compound, case, theory, remark, result
unsupported 6-cation-layer ZrO2 (010) slab cleaved from the monoclinic P21/c phase, surface loading of 2 NH3 for every 27 Å² of each face, r²SCAN+rVV10, not checked against measurements, "mean bond length in cation layer 1 (counted from the surface, mean of both faces) 2.157 Å; mean bond length in cation layer 2 (counted from the surface, mean of both faces) 2.145 Å; mean bond length in cation layer 3 (counted from the surface, mean of both faces) 2.145 Å"
vacuum-separated Hf0.5Zr0.5O2 (011) slab containing 4 cation planes and constructed from the non-centrosymmetric orthorhombic structure (space group Pca2_1), "polar axis c, Hf and Zr in alternate planes, 1×2 cell, with 1 × (O²⁻ added on the positive face and O²⁻ taken off on the negative face) per 75 Å² cell, faces named by its polarization as cut", r²SCAN+rVV10, "not checked against measurements; the film left that phase as it relaxed, and what it became depends on the search", mean bond length in cation layer 1 (counted from the polarization's positive face) 2.087 Å; mean bond length in cation layer 2 (counted from the polarization's positive face) 2.121 Å; mean bond length in cation layer 3 (counted from the polarization's positive face) 2.113 Å; mean bond length in cation layer 4 (counted from the polarization's positive face) 2.063 Å
a free-standing (100) film of 6 cation layers cut from antipolar orthorhombic (Pbca) HfO2, "indexed on a 10.0 × 5.2 × 5.0 Å cell, with 1 HF taken up on each face per 26 Å² cell", r²SCAN+rVV10, not checked against measurements, "mean bond length in cation layer 1 (counted from the surface, mean of both faces) 2.082 Å; mean bond length in cation layer 2 (counted from the surface, mean of both faces) 2.131 Å; mean bond length in cation layer 3 (counted from the surface, mean of both faces) 2.134 Å"